| Formula | Space group | Theory | Density of states within about 0.2 eV of the Fermi energy [states/eV per atom] |
|---|---|---|---|
| WV₈ | I4/mmm | HSEsol | 1.037 |